DFT results

formula  symmetry  system  theory  result  measured
trigonal ordered Ga0.5Al0.5As  P3m1, trigonal  -  HSE06@PBE  theoretical band gap 1.60 eV  -
trigonal copper indium aluminum oxide (Cu2InAlO4)  P-3m1, trigonal  +1.5% (10-10) biaxial strain  DFT (PBEsol)  theoretical band gap 0.56 eV  -
Mg6BSi2  P-62m  -  SevenNet-l3i5 (machine-learned potential)  volume 18.0 Å³/atom  -
trigonal calcium manganese arsenide (CaMn2As2)  P-3m1, trigonal  +1% (0001) biaxial strain  rSCAN  largest spin moment on one atom 4.055 μB  -
InGaSTe  Fmmm  -  SevenNet-0 (machine-learned potential)  formation energy -0.27 eV/atom  -
tetragonal lithium palladium iodide (Li2PdI6)  I4/mmm, tetragonal  pressurized to 1 GPa  DFT-LDA  theoretical band gap 0.00 eV  -
GeSi3  Pmn21  +0.75% biaxial strain in the (001) plane  DFT-LDA  lowest optical phonon at the zone centre (negative if imaginary) 100.3 cm⁻¹  -
cubic CdS  F-43m, cubic  -  DFT-LDA  mean electron effective mass 0.10 m_e  CdS (P63mc): electron mass 0.2 m_e (300 K)